formula & symmetry & case & functional & median MFP of heat-carrying phonons [nm] & median speed of heat-carrying phonons [km s⁻¹] & thermal-conductivity-weighted median phonon lifetime [ps] \\
\hline
CsMnP & #129 & at 600 K & r2SCAN+rVV10 & 16 & 1.7 & 7.9 \\